Simulation summary

| crystal | case | method | remark | isotropic ¹⁷⁷Hf hyperfine coupling a [MHz] | axial ¹⁷⁷Hf hyperfine coupling b (A∥ = a + 2b) [MHz] |
|---|---|---|---|---|---|
| baddeleyite-type hafnium dioxide | Ba-vacancy pair (BaHf–VO), charge -3, spin 1/2, on the O site with 3 Hf at a mean 2.08 Å, about C1 symmetry, nucleus: Hf with 7 O at 2.05 to 2.24 Å, 3.49 Å from the atom with the most spin | HSE06 hybrid DFT | hardly checked against measurements for such a metal; the orbital term is left out, and may be large; the isotropic part lacks core polarization | 12.2 | 0.53 |